The reaction O-Zr(C5H5)(NMe2)2* + H2O → O-Zr(C5H5)(NMe2)(OH)* + HNMe2 (co-reactant's ligand exchange; following O-H* + ZrCp(NMe2)3 → O-Zr(C5H5)(NMe2)2* + HNMe2; the grafted Zr is bonded to one O and one OH of the surface) on hydroxylated h-La<sub>2</sub>O<sub>3</sub>(0001) with 10.0 OH/nm² (periodic surface cell, 1.20 nm²) was studied in HSE06-D3(BJ)//r²SCAN+rVV10 (remark: r2SCAN+rVV10 missed its lab check on barriers; the barrier may be largely the molecule's release from another site), where its activation barrier relative to the adsorbed state equals 0.56 eV, its transition state energy with respect to the isolated reactants equals -0.30 eV and its E<sub>b</sub>,rev referenced to the adsorbed products equals 0.64 eV.

Within r²SCAN+rVV10, the etch step (*Si)SnF3 → *SiF + SnF2(g) (SnF2 leaving; once the site has reacted with 2 F2; Sn in place of the reacting Si atom) on silicon (100) surface in the 2×1 reconstruction with one fluorine atom at each end of every dimer (supercell cross-section 1.18 nm²) (remark: this method missed its lab check on barriers) is found to have an energy barrier of 0.71 eV and an overall energy barrier (largest increase from any state to a subsequent one, including desorption) of 1.26 eV.

Within HSE06-D3(BJ)//r²SCAN+rVV10 with a ωB97M-V cluster correction, the etch step (*O)2SiF2 + ClF3(g) → (*O)SiF3 + *OClF2 (ClF3 breaking the Si-O back bond) on α-quartz SiO2(0001) with 9.7 geminal silanols per nm² (1.44 nm² cell) (remark: r2SCAN+rVV10 missed its lab check on barriers; a lower path may exist) is found to have an activation barrier relative to the adsorbed reactants of 1.59 eV, a barrier height relative to the separated reactants of 1.13 eV, an E<sub>a</sub> (reverse) of 0.43 eV and an effective barrier (largest energy rise from an earlier to a later state along the pathway) of 1.59 eV.

Within ωB97M-V//r²SCAN+rVV10, the etch step (*Ge)3Ge(CH3) + HCl(g) → (*Ge)2GeCl(CH3) + *GeH (HCl breaking the Ge-Ge back bond) on Ge(111) with one H bonded to every outermost Ge atom (1.25 nm^2 surface supercell) (remark: r2SCAN+rVV10 missed its lab check on barriers; a lower path may exist) is found to have an activation barrier relative to the adsorbed state of 1.97 eV, a TS energy relative to separated reactants of 1.83 eV, an E<sub>b</sub>,rev of 1.41 eV and an overall activation energy, taken as the largest climb from any state to a later one of 1.97 eV.

Within HSE06-D3(BJ)//r²SCAN+rVV10, the reaction OH* + EtOH → OEt* + H2O (surface group's replacement) on hydroxylated (110) face of rutile SnO<sub>2</sub> with 4.7 terminal OH and 4.7 bridging OH per nm² (periodic surface cell, 1.29 nm²) (remark: not checked against measurements; a lower path may exist; sensitive to the slab's thickness) is found to have an activation barrier relative to the adsorbed state of 0.96 eV, a transition state energy with respect to the isolated reactants of 0.21 eV and an E<sub>b</sub>,rev referenced to the adsorbed products of 0.77 eV.

The reaction N-H* + AlMeCl2 → N-AlCl2* + CH4 (first ligand exchange) on β-Si<sub>3</sub>N<sub>4</sub>(0001) surface with 6.0 NH<sub>2</sub>/nm² and 6.0 NH/nm² (slab area 1.50 nm² per cell) was studied in HSE06-D3(BJ)//r²SCAN+rVV10 with a ωB97M-V cluster correction (remark: r2SCAN+rVV10 missed its lab check on barriers), where its energy barrier relative to the adsorbed reactants equals 1.81 eV, its E<sub>TS</sub> relative to the separated reactants equals -0.37 eV and its reverse activation barrier E<sub>a</sub>,r with respect to the adsorbed products equals 1.23 eV.

The ligand transfer F* + AlCl(CH3)2 → CH3* + AlFCl(CH3), which hands CH3 to a top In atom (originally bonded to 3 O and 3 F; already with 2 CH3 in place of as many F; already 2.7 Å from its original site) on fluorinated In<sub>2</sub>O<sub>3</sub>(111) surface of the bixbyite phase at a F coverage of 3.4 nm⁻² (1.78 nm^2 surface supercell) was studied in HSE06-D3(BJ)//r²SCAN+rVV10 (remark: r2SCAN+rVV10 missed its lab check on barriers; the barrier may be largely the molecule's release from another site; the reagent may bind far more strongly at the surface's O), where its activation barrier relative to the adsorbed state equals 1.62 eV.

Within RPBE//r²SCAN+rVV10, the ligand transfer O* + Hacnac → O-H* + acnac* (acnac = 4-iminopent-2-en-2-olate), which hands acnac to a top Y atom (originally bonded to 5 O) on bare bixbyite Y2O3(111) (1.94 nm² cell) (remark: not checked against measurements; the ligand ends on another atom) is found to have an activation barrier relative to the adsorbed state of -0.34 eV, a TS energy relative to separated reactants of -0.67 eV, an E<sub>b</sub>,rev of 0.56 eV and an overall activation energy, taken as the largest climb from any state to a later one of 0.00 eV.

The reaction NH3(g) → NH2* + H* (dissociative adsorption; NH2 goes to the Ga atom and H to the P atom) at two bonded surface atoms (bare Ga and bare P) on clean GaP(110) surface (slab area 1.25 nm² per cell) was studied in RPBE//r²SCAN+rVV10 (remark: r2SCAN+rVV10 missed its lab check on barriers), where its energy barrier relative to the adsorbed reactants equals 1.91 eV, its E<sub>TS</sub> relative to the separated reactants equals 1.08 eV and its E<sub>a</sub> (reverse) equals 1.05 eV.

Within PBE0-D3(BJ) on r²SCAN+rVV10 geometries, the reaction Hf-O + H2 → Hf-H + H-O of one molecule with one Hf-O bond in non-crystalline Hf<sub>2</sub>Si<sub>2</sub>O<sub>5</sub>N<sub>2</sub> (single typical site: bond length 2.17 Å, Hf under attack with 6 O and 1 N neighbors, departing O with 1 Si and 2 Hf neighbors at 98° and 121° to the bond) (remark: barely checked against measurements; a learned potential made the glass; other bonds change too; probably about 0.2 eV too low, to judge by coupled cluster on molecules; the search is unsure in glasses with a metal; includes the molecule's move from another atom, where it may react more easily; the attacked bond doesn't fully break) is found to have an activation energy E<sub>a</sub> from the lowest-energy pre-reaction state at the bond of 1.48 eV.

The reaction AlMe2(OiPr) → AlMe(OiPr)* + Me* (dissociative adsorption) on bare monoclinic ZrO<sub>2</sub>(-111) (slab area 1.33 nm² per cell) was studied in RPBE//r²SCAN+rVV10 (remark: r2SCAN+rVV10 missed its lab check on barriers), where its energy barrier relative to the adsorbed reactants equals 0.84 eV, its E<sub>TS</sub> relative to the separated reactants equals -0.50 eV and its E<sub>a</sub> (reverse) equals 0.30 eV.

Within RPBE//r²SCAN+rVV10, the reaction O-H* + InMe3 → O-InMe2* + CH4 (first ligand exchange) on AlN(10-10), with one OH on each top Al and one H on each top N (0.93 nm² cell) (remark: r2SCAN+rVV10 missed its lab check on barriers) is found to have an activation barrier relative to the adsorbed state of 0.64 eV, a transition state energy with respect to the isolated reactants of 0.78 eV, an E<sub>b</sub>,rev referenced to the adsorbed products of 1.73 eV and an overall energy barrier including desorption (largest rise from any state to a later one) of 0.78 eV.

The etch step CF4(g) → CF3 (on 1 C) + F (on 1 C) (CF4 breaking its C-F bond) on bare diamond(100), with symmetric dimers (2×1) (1.01 nm² cell) was studied in RPBE//r²SCAN+rVV10 (remark: not checked against measurements; its electronic state is in doubt; r2SCAN+rVV10's magnetism here may be an artefact), where its activation barrier relative to the adsorbed reactants equals 1.97 eV, its barrier height relative to the separated reactants equals 2.12 eV, its E<sub>a</sub> (reverse) equals 3.08 eV and its effective barrier (largest energy rise from an earlier to a later state along the pathway) equals 2.12 eV.

Within PBE0-D3(BJ) on r²SCAN+rVV10 geometries, the reaction Al-O + NH3 → Al-NH2 + H-O of one molecule with one Al-O bond in non-crystalline Al<sub>2</sub>SiO<sub>5</sub> (attack on Al bonded to 4 O, cleaving one typical 1.8 Å bond to O that links 3 Al, at 123° and 127° to that bond) (remark: barely checked against measurements; a learned potential made the glass; other bonds change too; probably about 0.2 eV too low, to judge by coupled cluster on molecules; the search is unsure in glasses with a metal; includes the molecule's move from another atom, where it may react more easily; the attacked bond doesn't fully break) is found to have an activation energy E<sub>a</sub> from the lowest-energy pre-reaction state at the bond of 0.88 eV.

Within r²SCAN+rVV10, the reaction OH* + AcOH → OAc* + H2O (surface group's replacement) on β-phase Ga<sub>2</sub>O<sub>3</sub>(010) surface after hydroxylation, with areal densities of 5.8 nm⁻² for terminal OH and 5.8 nm⁻² for bridging OH (periodic surface cell, 1.37 nm²) (remark: not checked against measurements) is found to have an activation barrier relative to the adsorbed state of 0.00 eV, a transition state energy with respect to the isolated reactants of -1.37 eV, an E<sub>b</sub>,rev referenced to the adsorbed products of 0.00 eV and an overall energy barrier including desorption (largest rise from any state to a later one) of 0.73 eV.

Within r²SCAN+rVV10, the etch step (*Ge)(*GeF)(*Si)SiF → the surface without it + SiF2(g) (SiF2 leaving, with its neighbour's F; once the site has reacted with 1 F2) on bare Si<sub>0.5</sub>Ge<sub>0.5</sub>(100) with buckled dimers (p(2×2)) (supercell cross-section 1.22 nm²) (remark: this method missed its lab check on barriers; for the first to leave a perfect terrace; it's only for a move to another site; one random arrangement of the alloy; the saddle may be that of another motion) is found to have an energy barrier of 2.89 eV, a reverse activation barrier measured from an intermediate state of 1.02 eV and an overall energy barrier (largest increase from any state to a subsequent one, including desorption) of 3.33 eV.

Within rev-vdW-DF2//r²SCAN+rVV10, the etch step O2(g) → 2 O (each on 1 Ti) (O2 breaking its O-O bond) on bare TiN(100) (1.16 nm² cell) (remark: not checked against measurements) is found to have an activation barrier relative to the adsorbed state of 0.21 eV, a TS energy relative to separated reactants of -2.84 eV and an E<sub>b</sub>,rev of 2.84 eV.

The reaction Ge-O + CH3OH → Ge-OCH3 + H-O of one molecule with one Ge-O bond in non-crystalline GeO<sub>2</sub> (local geometry of one site selected for a low transition state: Ge–O 1.77 Å, Ge–O–Ge 124°, 4 O nearest neighbours at the attacked Ge, 2 Ge at the leaving O) was studied in PBE0-D3(BJ) on r²SCAN+rVV10 geometries (remark: barely checked against measurements; a learned potential made the glass; other bonds change too; probably about 0.2 eV too low, to judge by coupled cluster on molecules; includes the molecule's move from another atom, where it may react more easily), where its activation energy E<sub>a</sub> from the lowest-energy pre-reaction state at the bond equals 0.80 eV.

The reaction Br* + H* → HBr (ligand's removal by adsorbed hydrogen; following HBr → Br* + H*) on pristine Ta(110) surface (periodic surface cell, 1.23 nm²) was studied in RPBE//r²SCAN+rVV10 (remark: not checked against measurements; no saddle was found), where its activation barrier equals 3.04 eV.

The reaction H* + H* → H2(g) (recombinative desorption) at two neighbouring top atoms (Ge-H and Sn-H) on hydrogen-covered germanium (111) surface (periodic surface cell, 1.25 nm²) was studied in RPBE//r²SCAN+rVV10 (remark: r2SCAN+rVV10 missed its lab check on barriers), where its activation barrier equals 1.23 eV and its E<sub>b</sub>,rev referenced to the adsorbed products equals 0.55 eV.

Within r²SCAN+rVV10, the reaction O-H* + Ta(OEt)5 → O-Ta(OEt)4* + EtOH (first ligand exchange) on hydroxylated α-phase Al<sub>2</sub>O<sub>3</sub>(0001) at 15.3 bridging OH per nm² (slab area 1.37 nm² per cell) (remark: this method missed its lab check on barriers; crowded by its periodic images) is found to have an energy barrier relative to the adsorbed reactants of 0.59 eV, an E<sub>TS</sub> relative to the separated reactants of -1.53 eV and a reverse activation barrier E<sub>a</sub>,r with respect to the adsorbed products of 0.58 eV.

The etch step HF(g) → F (on 1 Mo) + H (on 1 N) (HF splitting its H-F bond, starting over Mo and N) on β-Mo<sub>2</sub>N (001), clean surface (1.44 nm^2 surface supercell) was studied in RPBE//r²SCAN+rVV10 (remark: not checked against measurements; its electronic state is in doubt; r2SCAN+rVV10's magnetism here may be an artefact; the surface is metastable, as it has a lower form), where its activation barrier relative to the adsorbed state equals 0.13 eV, its TS energy relative to separated reactants equals 0.07 eV and its E<sub>b</sub>,rev equals 0.83 eV.

Within r²SCAN+rVV10, the reaction Na-O + H2 → Na-H + H-O of one molecule with one Na-O bond in non-crystalline Na<sub>2</sub>Si<sub>2</sub>O<sub>5</sub> (at one 2.41 Å bond picked for a low transition state, with the attacked Na bonded to 4 O, and the leaving O to 1 Si and 4 Na at angles of 76°, 89°, 112° and 137° to the bond) (remark: barely checked against measurements; a learned potential made the glass; other bonds change too; probably about 0.2 eV too low, to judge by coupled cluster on molecules; the search is unsure in glasses with a metal; includes the molecule's move from another atom, where it may react more easily) is found to have an activation energy E<sub>a</sub> from the lowest-energy pre-reaction state at the bond of 1.31 eV.

Within rev-vdW-DF2//r²SCAN+rVV10, the ligand transfer F* + AlCl(CH3)2 → CH3* + AlFCl(CH3), which hands CH3 to a top Ba atom (originally bonded to 7 F) on (111) surface of BaF<sub>2</sub> (1.48 nm^2 surface supercell) (remark: r2SCAN+rVV10 missed its lab check on barriers; a higher saddle may lie on the way; a lower path may exist) is found to have an activation barrier relative to the adsorbed state of 2.68 eV, a TS energy relative to separated reactants of 0.83 eV, a reverse barrier height referenced to the adsorbed products of 1.71 eV and an overall barrier including desorption (largest rise from any state to a later one) of 3.05 eV.